First-principles data

compound, symmetry, theory, result
LiBe2AlO4, R3m, r2SCAN meta-GGA, formation energy -2.95 eV/atom
Sr2Ti2AsF5, P2_1, r2SCAN+U, density 4.54 g/cm³; energy above competing phases -105 meV/atom; states at Fermi level 0.11 per eV per atom